Simulation summary

SnV2HfS8 [Pm, #6] was studied in r2SCAN+D3(BJ), where its unit-cell edge length a equals 5.752 angstrom, its b-axis lattice constant equals 3.483 angstrom, its cell parameter along the c axis equals 12.06 angstrom, its mass density equals 4.505 g/cm^3, its mean distance to the closest neighbouring atom equals 2.412 angstrom and its interaxial angle β in the conventional cell equals 90.39 deg. Within r2SCAN, AlSb (aluminum antimonide) [P42/mnm, #136] is found to have a unit-cell edge length a of 7.520 angstrom and a cell parameter along the c axis of 4.382 angstrom. Si substituting for As in Ga4N2PAs [Amm2] (1 in 6) was studied in r2SCAN, where its unit-cell edge length a equals 3.468 angstrom, its b-axis lattice constant equals 7.168 angstrom, its cell parameter along the c axis equals 10.21 angstrom, its mean dopant–neighbour distance over the 4 closest atoms equals 2.378 angstrom and its volumetric strain based on volume per atom equals -0.417 %. SrCaIr2Si2 [P4mm] was studied in r2SCAN, where its unit-cell edge length a equals 4.094 angstrom and its cell parameter along the c axis equals 7.913 angstrom. A (110) film of PtLaAs (approximately 7 Å thick, indexed in the unit cell of the ordered structure) was studied in PBEsol, where its unit-cell edge length a equals 5.933 angstrom, its b-axis lattice constant equals 15.06 angstrom, its mean distance to the closest neighbouring atom equals 2.651 angstrom and its thickness d from the bottommost to the topmost atom equals 6.192 angstrom. Lead at the tantalum position in D022 tantalum trialuminide (sublattice concentration 1/9) was studied in r2SCAN, where its unit-cell edge length a equals 3.888 angstrom, its cell parameter along the c axis equals 8.535 angstrom, its mean dopant–neighbour distance over the 12 closest atoms equals 2.945 angstrom and its volumetric strain based on volume per atom equals 3.107 %. Gallium at the germanium position (site 1 of 3) in AlNi3La2Ge4 [P-4m2, #115] (doped with 25% gallium) was studied in r2SCAN, where its unit-cell edge length a equals 4.148 angstrom, its cell parameter along the c axis equals 10.29 angstrom, its mean dopant–neighbour distance over the 4 closest atoms equals 2.426 angstrom and its volumetric strain based on volume per atom equals 0.123 %. Within r2SCAN, Br substituting for S (site 5 of 5) in Cd4Zn4S5Te3 [P3m1] (1 in 15) is found to have a unit-cell edge length a of 4.213 angstrom, a cell parameter along the c axis of 27.38 angstrom, a mean dopant–neighbour distance over the 4 closest atoms of 2.895 angstrom and a volumetric strain based on volume per atom of 2.019 %. Within PBEsol, indium at the germanium position in Cr3GeC [Cmcm, #63] (sublattice concentration 1/6) is found to have a unit-cell edge length a of 2.847 angstrom, a b-axis lattice constant of 10.12 angstrom, a cell parameter along the c axis of 7.677 angstrom, a mean dopant–neighbour distance over the 8 closest atoms of 2.666 angstrom and a volumetric strain based on volume per atom of 1.735 %. Nitrogen at the sulfur position (next to 1 Co and 3 Ni) in Ni4CoFeS8 [I-4m2, #119] (sublattice concentration 1/16) was studied in r2SCAN, where its unit-cell edge length a equals 6.538 angstrom, its cell parameter along the c axis equals 9.246 angstrom, its mean dopant–neighbour distance over the 4 closest atoms equals 1.985 angstrom and its volumetric strain based on volume per atom equals -2.600 %. Within r2SCAN, silver at the magnesium position in MgBa2H6 [Fm-3m, #225] (sublattice concentration 1/8) is found to have a unit-cell edge length a of 8.094 angstrom, a mean dopant–neighbour distance over the 6 closest atoms of 1.894 angstrom and a volumetric strain based on volume per atom of 0.154 %. Within r2SCAN, Ga4YLaCa2Si4 [C2/m, #12] is found to have a unit-cell edge length a of 19.18 angstrom, a b-axis lattice constant of 4.088 angstrom, a cell parameter along the c axis of 7.079 angstrom, a mass density of 4.498 g/cm^3, a mean distance to the closest neighbouring atom of 2.619 angstrom and an interaxial angle β in the conventional cell of 111.6 deg. Ti2V2GaS8 [Imm2] was studied in PBEsol, where its unit-cell edge length a equals 6.755 angstrom, its b-axis lattice constant equals 6.911 angstrom and its cell parameter along the c axis equals 9.699 angstrom. Germanium at the phosphorus position (site 1 of 3) in Al2B6N5P3 [P3m1, #156] (doped with 16.7% germanium) was studied in r2SCAN, where its unit-cell edge length a equals 2.952 angstrom, its cell parameter along the c axis equals 19.92 angstrom, its mean dopant–neighbour distance over the 4 closest atoms equals 2.045 angstrom and its volumetric strain based on volume per atom equals 0.863 %. Within r2SCAN, CaYPt4Sn2 [P-6m2] is found to have a unit-cell edge length a of 4.532 angstrom and a cell parameter along the c axis of 9.128 angstrom. Within r2SCAN, Mn substituting for Fe in FeCu4S4 [I-42m] (1 in 4) is found to have a unit-cell edge length a of 5.338 angstrom, a cell parameter along the c axis of 10.54 angstrom, a mean dopant–neighbour distance over the 4 closest atoms of 2.305 angstrom and a volumetric strain based on volume per atom of 0.272 %. BaB6 (barium hexaboride) [Pm-3m, #221] was studied in PBEsol, where its unit-cell edge length a equals 4.241 angstrom, its mass density equals 4.402 g/cm^3, its mean distance to the closest neighbouring atom equals 1.933 angstrom and its min. internuclear distance equals 1.735 angstrom. In experiments on it, a = 4.271 Å (CaB6 type, 300 K, X-ray diffraction) and the density is 4.39 g/cm³. Within r2SCAN, zinc at the gallium position (site 2 of 5) in Ga5InN5As [Cm, #8] (sublattice concentration 1/15) is found to have a unit-cell edge length a of 12.62 angstrom, a b-axis lattice constant of 3.307 angstrom, a cell parameter along the c axis of 8.115 angstrom, a mean dopant–neighbour distance over the 3 closest atoms of 2.091 angstrom and a volumetric strain based on volume per atom of -0.541 %. Within PBEsol, LaCuCoP2 [I-4m2] is found to have a unit-cell edge length a of 3.906 angstrom, a cell parameter along the c axis of 10.12 angstrom, a mass density of 6.950 g/cm^3, a mean distance to the closest neighbouring atom of 2.437 angstrom and a min. internuclear distance of 2.276 angstrom. 1T-zirconium ditelluride was studied in r2SCAN+rVV10, where its unit-cell edge length a equals 3.983 angstrom and its cell parameter along the c axis equals 6.739 angstrom. In the lab, it shows a = 3.94 Å (CdI2 type). Within PBEsol, MgIn2 [I4/mmm] is found to have a unit-cell edge length a of 3.280 angstrom and a cell parameter along the c axis of 12.98 angstrom. RuCrNbTa [P4mm, #99] was studied in r2SCAN, where its unit-cell edge length a equals 3.112 angstrom, its cell parameter along the c axis equals 6.263 angstrom, its mass density equals 11.69 g/cm^3, its mean distance to the closest neighbouring atom equals 2.681 angstrom and its min. internuclear distance equals 2.663 angstrom. Aluminum at the indium position in InCuCl4 [I-4, #82] (doped with 20% aluminum) was studied in r2SCAN (remark: doubtful: two programs disagree under PBEsol), where its unit-cell edge length a equals 5.440 angstrom and its volumetric strain based on volume per atom equals -1.278 %. Ga5NaS9 [P1, #1] (dopants on mutually distant sites) was studied in r2SCAN, where its unit-cell edge length a equals 6.544 angstrom, its b-axis lattice constant equals 6.553 angstrom, its cell parameter along the c axis equals 18.22 angstrom and its minimum Na–Na separation equals 6.157 angstrom.